Calculated properties

compound & functional & remark & refractive index at 633 nm \\
\hline
Sn–In–O glass (19.8 at.% Sn, 16.2 at.% In and 64 at.% O) & r2SCAN with HSE06's shift & a learned potential made the glass & 2.110 \\
amorphous In57Hf25Zn18 oxide & r2SCAN with HSE06's shift & a learned potential made the glass & 2.081 \\
amorphous In81Sn19 oxide & r2SCAN with HSE06's shift & a learned potential made the glass & 2.134 \\
Sn–In–Ga–O glass (24.9 at.% Sn, 7 at.% In, 3.2 at.% Ga and 65 at.% O) & r2SCAN with HSE06's shift & a learned potential made the glass & 2.087 \\
amorphous In43Zn36Sn21 oxide & r2SCAN with HSE06's shift & a learned potential made the glass & 2.104 \\
In–Ge–Sn–Ga–O glass (15.8 at.% In, 11 at.% Ge, 5.1 at.% Sn, 4.8 at.% Ga and 63.2 at.% O) & r2SCAN with HSE06's shift & a learned potential made the glass & 1.992 \\
In–Ga–Sn–O glass (25.6 at.% In, 7.4 at.% Ga, 5.8 at.% Sn and 61.2 at.% O) & r2SCAN with HSE06's shift & a learned potential made the glass & 2.077 \\
Sn–Zn–Ga–O glass (24.1 at.% Sn, 9.3 at.% Zn, 3.7 at.% Ga and 63 at.% O) & r2SCAN with HSE06's shift & a learned potential made the glass & 2.066 \\
Al–Zn–B–O glass (17.8 at.% Al, 16.9 at.% Zn, 8.7 at.% B and 56.6 at.% O) & r2SCAN with HSE06's shift & a learned potential made the glass & 1.728 \\
amorphous Sn48Ga32In20 oxide & r2SCAN with HSE06's shift & a learned potential made the glass & 2.037 \\
Si–Mg–La–O glass (24.4 at.% Si, 9.6 at.% Mg, 3 at.% La and 63 at.% O) & r2SCAN with HSE06's shift & a learned potential made the glass & 1.581 \\
Sn–Ga–Al–O glass (20.8 at.% Sn, 7.9 at.% Ga, 7.2 at.% Al and 64.2 at.% O) & r2SCAN with HSE06's shift & a learned potential made the glass & 1.975 \\